Calculated properties

## Ti2Ta2C3 (C2/m)
optB86b-vdW results
density of electronic states g(E) within roughly 0.2 eV on either side of the Fermi level: 0.330 states/eV per atom